Relaxed structures from a DFT study of these cases:
- Ca5Sn4O13 (Cmc21)
- Ruddlesden-Popper Ca5Sn4O13; stress-free
- perovskite CaSnO3; stress-free
- rock-salt CaO; stress-free

They can include metastable forms, forms that only their symmetry keeps from distorting, and reference structures, such as a clean host or a free molecule. Many lattices were held, and may come from another functional. Learned potentials proposed many of the starting structures, and made any amorphous part.

A crystal, started in the Ruddlesden–Popper n = 4 structure (Ca5Sn4O13), relaxed in PBEsol with the lattice free:
{"group": "Cmc2_1", "cell": {"a": 35.368, "b": 5.528, "c": 5.706}, "sites": [["Ca", "4a", 0, 0.2358, 0.4457], ["Ca", "8b", 0.1109, 0.265, 0.556], ["Ca", "8b", 0.2179, 0.2572, 0.4401], ["O", "4a", 0, 0.3581, 0.0433], ["O", "8b", 0.043, 0.0535, 0.7008], ["O", "8b", 0.0681, 0.447, 0.3001], ["O", "8b", 0.1112, 0.1412, 0.9576], ["O", "8b", 0.1541, 0.4451, 0.3018], ["O", "8b", 0.1795, 0.053, 0.7013], ["O", "8b", 0.2227, 0.344, 0.0381], ["Sn", "8b", 0.0556, 0.2496, 0.0007], ["Sn", "8b", 0.1671, 0.2492, 0.9994]]}

A crystal, started in the Ruddlesden–Popper n = 4 structure (Ca5Sn4O13), relaxed in r2SCAN+rVV10 with the lattice free:
{"group": "Cmc2_1", "cell": {"a": 35.378, "b": 5.519, "c": 5.69}, "sites": [["Ca", "4a", 0, 0.2365, 0.4469], ["Ca", "8b", 0.1107, 0.2639, 0.5549], ["Ca", "8b", 0.2177, 0.2564, 0.442], ["O", "4a", 0, 0.3546, 0.0401], ["O", "8b", 0.0434, 0.0529, 0.7014], ["O", "8b", 0.0675, 0.4475, 0.2998], ["O", "8b", 0.111, 0.1451, 0.9611], ["O", "8b", 0.1543, 0.4462, 0.3006], ["O", "8b", 0.1785, 0.0528, 0.7012], ["O", "8b", 0.2224, 0.3404, 0.0356], ["Sn", "8b", 0.0555, 0.2498, 0.0008], ["Sn", "8b", 0.1668, 0.2492, 0.9995]]}

A crystal, started in the Ruddlesden–Popper n = 4 structure (Ca5Sn4O13), relaxed in LDA with the lattice free:
{"group": "Cmc2_1", "cell": {"a": 34.997, "b": 5.465, "c": 5.655}, "sites": [["Ca", "4a", 0, 0.2349, 0.4441], ["Ca", "8b", 0.1109, 0.2659, 0.5578], ["Ca", "8b", 0.218, 0.256, 0.4387], ["O", "4a", 0, 0.3599, 0.0442], ["O", "8b", 0.0429, 0.0542, 0.7004], ["O", "8b", 0.0683, 0.4462, 0.3007], ["O", "8b", 0.1112, 0.1394, 0.957], ["O", "8b", 0.1539, 0.4446, 0.302], ["O", "8b", 0.1796, 0.0538, 0.7008], ["O", "8b", 0.2228, 0.3454, 0.0386], ["Sn", "8b", 0.0556, 0.2497, 0.0008], ["Sn", "8b", 0.167, 0.2492, 0.9995]]}
